| Crystal | Space group | Theory | Calculated minimum direct energy gap [eV] | Mass density [g/cm^3] | Formation energy with respect to competing phases [meV/atom] | observed |
|---|---|---|---|---|---|---|
| MgCaLi3PN4 | P21/m | HSEsol | 3.69 | 2.91 | 51 | - |
| cubic Hf3N4 | I-43d | HSE | 1.95 | 13.08 | 84 | band gap = 1.8 eV (cubic Th3P4 type, nearly direct; spectroscopy combined with theory, soft X-ray spectroscopy), density = 13.06 g/cm³ (cubic (c-Hf3N4)) |